Task: estimate the RPBE//rev-vdW-DF2 result for the dissociation of adsorbed HF into adsorbed F and H on Al/Co-terminated CoAl(110) (remark: not checked against measurements).
Answer: reaction energy (each species adsorbed separately) -1.01 eV

Q: What does r2SCAN+rVV10//rev-vdW-DF2 give for the reaction MoF6* + SiH3* → MoF5* + SiH3F* on the Si-terminated tetragonal MoSi2(112) surface (remark: this method puts whole depositions too far uphill)?
A: The reaction energy (each species adsorbed separately) is -0.17 eV.

Q: What does optB88-vdW//rev-vdW-DF2 give for the reaction TiCl* + H* → Ti* + HCl* on Al-terminated γ-TiAl(110) (remark: this method puts whole depositions too far uphill)?
A: The reaction energy (each species adsorbed separately) is 2.58 eV.

Q: What does optB88-vdW//r2SCAN+rVV10 give for the reaction N-H* + IMe → N* and (IMe·H)* (IMe = 1,3-dimethylimidazol-2-ylidene) on amorphous Si3N4 film surface with NH2 and NH site densities of 4.3 and 4.3 nm⁻², respectively (1.16 nm² cell) (remark: not checked against measurements; its edge-sharing tetrahedra may be unusually reactive; one patch of a glass that a learned potential made; the slab has a lower form)?
A: The reaction energy (from the separated reactants to the adsorbed products) is -0.71 eV.

Q: What does r2SCAN+rVV10//rev-vdW-DF2 give for AlH(CH3)2I(a) → AlH(CH3)I(a) + CH3(a), Al3Sc(111), Al/Sc termination (remark: this method puts whole depositions too far uphill)?
A: The reaction energy (each species adsorbed separately) is -0.14 eV.

Task: estimate the RPBE//rev-vdW-DF2 result for CH3N(CH2)CH2C(CH3)(O)O(a) → CH3N(CH2)CH2(a) + CH3C(O)O(a) on the copper (111) surface (remark: not checked against measurements).
Answer: reaction energy (each species adsorbed separately) -0.84 eV

Task: estimate the r2SCAN+rVV10//rev-vdW-DF2 result for the reaction CH3NH2* → CH2NH2* + H* on Al/Rh-terminated RhAl(110) (remark: not checked against measurements).
Answer: reaction energy (each species adsorbed separately) 0.09 eV

Q: What does r2SCAN+rVV10 give for the reaction HfI4 → HfI3* + I* on TiN (100), bare (1.16 nm² cell) (remark: not checked against measurements)?
A: The reaction energy (from the separated reactants to the adsorbed products) is -2.94 eV.

Task: estimate the rev-vdW-DF2 on r2SCAN+rVV10 geometries result for the reaction Sn-O + HF → Sn-F + H-O of one molecule with one Sn-O bond in a-SnO2 (mean over 3 typical bonds) (remark: the same calculation in r2SCAN+rVV10 missed its lab check on reaction energies; a learned potential made the glass; the search is unsure in glasses with a metal; many such bonds gave no path; at some sites the attacked bond doesn't fully break).
Answer: reaction energy (from the free gas and the empty glass, negative if favourable) 0.72 eV

Task: estimate the optB88-vdW//r2SCAN+rVV10 result for the reaction SiH2(NEt2)2 → C8H21N2Si* + H* (by C-H scission; SiH2(NEt2)2 = bis(diethylamino)silane) on bare Ru(0001) surface (1.57 nm² cell) (remark: not checked against measurements; other bonds change too).
Answer: reaction energy (from the separated reactants to the adsorbed products) -3.39 eV

Q: What does r2SCAN+rVV10//rev-vdW-DF2 give for the reaction TiCpCl3* → TiCl3* + (Cp)* on Si-terminated C54-TiSi2(111) (remark: this method puts whole depositions too far uphill; the surface itself rearranges)?
A: The reaction energy (each species adsorbed separately) is 0.23 eV.

Task: estimate the HSE06-D3(BJ)//r2SCAN+rVV10 with a ωB97M-V cluster correction result for the etch step F(g) → F (on its neighbour Si), with the surface's Si-Si parted (the first reaction of F• near the Ge-Si back bond of (*Si)2GeF2; once the site has reacted with 1 F2; Ge in place of the reacting Si atom) on (2×1)-reconstructed Si(100) carrying one F on every dimer atom (1.18 nm² cell) (remark: not checked against measurements).
Answer: reaction energy (from the separated reactants to the product) -3.06 eV

Task: estimate the HSE06-D3(BJ)//r2SCAN+rVV10 result for the reaction Si-H* + Hf(NMe2)4 → Si-NMe2* + HfH(NMe2)3 (Hf(NMe2)4 = tetrakis(dimethylamido)hafnium) on (0001)-oriented 4H-SiC whose topmost Si atoms each carry one chemisorbed H (0.98 nm² cell) (remark: not checked against measurements; on the hexagonally stacked one of this polytype's two terraces; the gaseous product is hardly bound there).
Answer: reaction energy (from the separated reactants to the adsorbed products) 0.87 eV

Q: What does r2SCAN+rVV10 give for the reaction Si-O + HF → Si-F + H-O of one molecule with one Si-O bond in densified a-SiO2 (at one 1.63 Å bond picked as typical, with the attacked Si bonded to 4 O, and the leaving O to 2 Si at an angle of 148° to the bond) (remark: this method missed its lab check on reaction energies; the glass is a bond-switching model)?
A: The reaction energy (from the free gas and the empty glass, negative if favourable) is 0.28 eV.

Q: What does rev-vdW-DF2 give for the reaction MoCp2* → Mo(Cp)* + (Cp)* on Mo(111) (remark: this method puts whole depositions too far uphill)?
A: The reaction energy (each species adsorbed separately) is -0.63 eV.

Q: What does optB88-vdW//rev-vdW-DF2 give for CH3CHCHN(CH2)CH2(ads) → CH2CHCHN(CH2)CH2(ads) + H(ads) on Si-terminated NiSi2(111) (remark: not checked against measurements)?
A: The reaction energy (each species adsorbed separately) is 0.56 eV.